DFT results

Calculations on MnFeCo$_{2}$Ni$_{8}$ (space group No. 42) with optB88-vdW (remark: doubtful: it includes the strain energy of another functional's geometry) yield an E$_{mix}$ (ref. FeCoNi$_{4}$ and MnCoNi$_{4}$, both Pmm2) of -1.657 meV/atom.